Calculated properties

| crystal | system | method | volume per cation site [Å³] | mean polar displacement of the anions from their fluorite sites [Å] | mean in-plane stress (positive if tensile) [GPa] |
|---|---|---|---|---|---|
| polar Pca2₁ HfO₂ containing Sr on 3.12% of cation sites together with compensating O-site vacancies on 1.56% of O sites | (001) film, ε_xx = ε_yy = +2%, single SQS cell (Hf₃₁SrO₆₃) | r²SCAN+rVV10 | 34.32 | 0.259 | 8.2 |